Computed values

crystal & space group & system & method & remark & result \\
\hline
a single Ru adatom at an A step (with a square microfacet), with Mn in every third site of its edge, of Ru(0001) & - & - & transition-state theory on r2SCAN+rVV10 with PBEsol's prefactor & this method missed its lab check on barriers; the added element's arrangement is assumed & terrace hopping rate per path at 25 °C 200 s⁻¹; terrace hopping rate per path at 100 °C 23000 s⁻¹; terrace hopping rate per path at 250 °C 5.1e+06 s⁻¹; terrace hopping rate per path at 400 °C 1e+08 s⁻¹ \\
amorphous Ga-Zn-O with Ga:Zn = 2:1 & - & O atom (neighbours Ga at 1.97 Å (which has 4 O), Zn at 1.97 Å (4 O), Zn at 2.10 Å (4 O), Zn at 2.11 Å (4 O); 3.89 Å from the defect) at an O vacancy (charge 0; the missing O was bonded to 3 Ga; nearest metals Ga at 1.6 Å, Ga at 1.7 Å, Zn at 3.4 Å, Zn at 3.4 Å and Ga at 3.5 Å), broadening = 1 eV, energy calibrated to expt. ZnO peak & LAK with a full core hole on r2SCAN geometries & such values missed their lab check; a learned potential made the glass; includes a lasting rearrangement of the glass & O K-edge onset energy (σ = 0.25 Mb) 532.37 eV; spectral centroid E_c of the oxygen K-edge absorption in the range 528 to 548 eV 538.34 eV; O K-edge XANES peak energy (peak 1 of 3) 534.0 eV; O K-edge absorption peak energy (2nd of 3 peaks) 540.0 eV; energy of the 3rd of 3 peaks in the O K-edge XAS spectrum 545.5 eV \\
CH3 on F-precovered Mo(321) (10.8 F/nm²) & - & in-plane cell area 1.11 nm² & RPBE//rev-vdW-DF2 & the same calculation in rev-vdW-DF2 missed its lab check on clean surfaces & binding energy to the surface (negative if bound) -1.14 eV; E_ads − E_ads(clean surface), positive if weaker 1.20 eV \\
zinc-blende ZnS & F-43m & Au at the Zn position, net spin moment: 2 μB for charge +1, 1 μB for charge 0 & HSE06 & such energies were too low in their lab check & E_em for electron capture at q = +1 (vertical, if radiative) 2.90 eV; E_abs for electron photoemission to the conduction band from q = 0 (vertical) 3.35 eV; vertical optical ionization energy, hole to the valence band, initial charge state +1 0.48 eV \\
BPSG with an atomic ratio B:P:Si = 3:2:14 (modeled as Si28B6P4O75) & - & reaction B-O + H2S → B-SH + H-O of one molecule with one B-O bond, single bond site chosen for a low-lying transition state (B–O, 1.37 Å), B attacked with 3 O bonded, O leaving with 1 B and 1 Si bonded at 127° to the bond, in the final (product) state & r2SCAN+rVV10 & the glass is a bond-switching model & separation between the B under attack and the departing O 2.41 Å; B–S distance (attacked atom to the molecule's S) 1.82 Å; distance between the attacking molecule's sulfur and the transferring hydrogen 3.40 Å; d(O_leaving–H_transferred) 0.97 Å \\
freestanding (100)-oriented HfO2 thin film 6 cation layers thick, cut from the ferroelectric orthorhombic Pca2_1 phase & - & P ∥ c, bare 1×2 slab cell, 1 Nb-for-Hf and 1 N-for-O substitutions per 51 Å², dopants in the cation layer just below the surface & r2SCAN+rVV10 & not checked against measurements; the doped film is only metastable & solution energy of niobium for host + monoclinic NbON → Nb-doped host + monoclinic HfO2 0.371 eV per Nb; doping-induced shift of the dopant-side vacuum level relative to the far-side vacuum level -0.16 eV \\
cubic BN & - & Be-vacancy pair (Be_B–v_N), charge +1, spin 1/2, about C3v symmetry, nucleus: N with 4 B at 1.49 to 1.61 Å, 1.49 Å from the atom with the most spin, mean of 3 alike & HSE06 & - & isotropic part of the nitrogen-14 hyperfine tensor 0.05 MHz; dipolar hyperfine coupling T of ¹⁴N (A∥ = A_iso + 2T) 1.17 MHz; quadrupolar coupling constant C_Q for nitrogen-14 -0.48 MHz; asymmetry parameter of the electric-field-gradient (EFG) tensor 0.39; spin density integrated over the atom's Voronoi cell 0.017 electrons; integrated p spin density inside the atomic PAW sphere 0.009 electrons \\
WSi2 & I4/mmm & W on Si's site paired with one Si vacancy & RPBE & not checked against measurements; uses lower magnetic states in which it wasn't relaxed; may not be converged with the cell's size & pair binding energy (Si vacancy and W on Si's site, > 0 is attractive) 1.64 eV \\
β-Si3N4 & P6_3/m & Ir at the Si position, charge -1, spin 1, about Cs symmetry, nucleus: Si with 4 N at 1.66 to 1.75 Å, 3.06 Å from the atom with the most spin, mean of 2 alike & PBEsol on HSE06 geometries & the ground state is unsure; the isotropic part lacks core polarization & A_iso(²⁹Si) -14.7 MHz; anisotropic ²⁹Si hyperfine constant b (A∥ = a + 2b) -0.76 MHz \\
the reaction Ir(acac)(CO)2* → Ir(CH3C(O)CC(CH3)O)(CO)2* + H* on Ir(111) precovered with 3.7 NH per nm² & - & 1.61 nm² cell, acac: acetylacetonate & rev-vdW-DF2 & the layer has a lower arrangement that the search missed; the barrier may be far too high, as the path may not begin at the reactant's lowest pose; the search may have missed a lower arrangement of the layer & transition-state C–H bond length for the bond being broken 1.47 Å; TS imaginary mode frequency with a frozen slab (absolute value) 698 1/cm; net Bader charge on the adsorbate in the activated complex -0.43 e; ZPVE correction to the forward barrier height -0.19 eV \\
interstitial H in the Al2O3/Ge(001) interface region & - & 0.2 Å into the Ge from interface 1, the upper (001) face of Ge against Al2O3, bonded to 1 O at charge +1, bonded to 1 Ge at charge -1 & r2SCAN & one site in one model; one charge is only metastable; its depth differs with its charge; the same calculation in HSE06 missed its lab check & defect level (+1/-1) above E_V of germanium 0.58 eV \\
MgAl2O4 spinel & Fd-3m & Bi on Al's site & HSE06 & spin-orbit coupling matters here, and is left out; a charge may not be stable; the host's gap may be too narrow & (2+/+) CTL above the VBM 2.48 eV; (2+/+) CTL below the CBM 4.70 eV; (+/0) CTL above the VBM 2.65 eV; donor ionization energy (+/0) 4.53 eV \\